Simulation summary

titanium on the Al sublattice at the Σ3 (111)[1-10] symmetric tilt grain boundary in RuAl with the CsCl structure (3.24 solute atoms per nm²) was studied in r²SCAN (remark: the solute's site lies off the boundary plane), where its shortest titanium-ruthenium distance equals 2.55 Å, its shortest titanium-aluminum distance equals 3.01 Å, its Ti solute Bader net charge equals 1.45 e and its change in grain boundary normal expansion with respect to the clean boundary equals 0.04 Å.